Compound & Space group & Case & Functional & Remark & Result \\
\hline
orthorhombic Ca4Ni4Ge3 & Cmcm & r2SCAN-relaxed structure, a < b < c & LAK & - & a-axis ρ₀λ figure of merit in the constant-mean-free-path approximation 11.0 ×10⁻¹⁶ Ω m²; b-axis ρ₀λ figure of merit in the constant-mean-free-path approximation 178 ×10⁻¹⁶ Ω m²; ρ₀λ product along c (constant mean free path approximation) 22.9 ×10⁻¹⁶ Ω m²; resistivity times electron mean free path (same λ for all states, from the directional mean of the conductivity) 21.4 ×10⁻¹⁶ Ω m² \\
Si at the coincidence interface of Ir(111) with two sheets of graphene & - & one solute atom per 0.83 nm², matched at 13:16 surface cells, rotated by 13.9°, graphene strained by -0.5% and -0.5% & r2SCAN+rVV10 & the same calculation in r2SCAN missed its lab check; an idealized interface, with no sites tried inside the graphene & Rice-Wang strengthening energy per solute atom (negative if embrittling) with the solute on the graphene fracture surface 5.51 eV; change in the work of separation per area (solute on the graphene fracture surface) 1.07 J/m² \\
gas-to-solid reaction forming one CoSi2(s) from Co(CO)4(g) and 4 SiH3Cl(g), with 2 SiCl2(g), 4 CO(g) and 6 H2(g) as by-products & - & - & RPBE//rev-vdW-DF2 & this method missed its lab check, putting depositions too far uphill & reaction energy (electronic) 3.51 eV; Δ_rG at 200 °C, p_i = 1 bar for every gas -0.99 eV; Δ_rG at 300 °C, p_i = 1 bar for every gas -1.83 eV; Δ_rG at 400 °C, p_i = 1 bar for every gas -2.66 eV \\
clean Mo(110) & - & reaction SiH3(NiPr2) → SiH3* + NiPr2* (SiH3(NiPr2) = (diisopropylamino)silane) at a full inhibitor layer of butanethiol (bound by BuSH → C4H9S* + ½ H2; 5.9 per nm²), 1.54 nm² of surface per supercell & optB88-vdW//r2SCAN+rVV10 & not checked against measurements; a structure isn't fully relaxed; from a constrained structure, not a true saddle; the inhibitors move aside, over an unknown barrier & E_TS − E(separated reactants) 5.78 eV; activation barrier relative to the adsorbed state 6.35 eV; increase in TS energy caused by the inhibitor, relative to the uninhibited surface, each at its best site 8.00 eV \\
Al3Sc & Pm-3m & interstitial He, most stable site, He next to 6 Al, He taken from He gas & DFT-r2SCAN & not checked against measurements & heat of solution without zero-point correction 3.04 eV; solution energy E_sol including zero-point energy 3.14 eV \\
amorphous SiO2 of low density & - & one N2 molecule & rev-vdW-DF2 on r2SCAN+rVV10 geometries & not checked against measurements; the glass is a bond-switching model & dissolution energy at the most favourable site (referenced to the free gas, negative for binding, 5-cell median) -0.25 eV \\
aqueous species Sn(HO2)(OH)4(H2O)⁻ & - & octahedral, singlet, ligand bound by 1 O, protonated at O; ligand, in any protonation state: peroxide & B3LYP-D4/C-PCM with no outer waters & - & Sn-O(ligand) coordination bond length 2.122 Å; length of the shortest Sn–OH bond 2.038 Å; maximum Sn–OH bond distance 2.079 Å; length of the Sn–O(aqua) bond 2.365 Å \\
gas-phase ion-pair formation e⁻ + ZrMe(OMe) → Zr(OMe)⁺ + CH3⁻ + e⁻ & - & - & CCSD(T)//ωB97X-D3(BJ) & not checked against measurements; a ground state's spin is unsure & thermodynamic threshold energy at 0 K 8.69 eV \\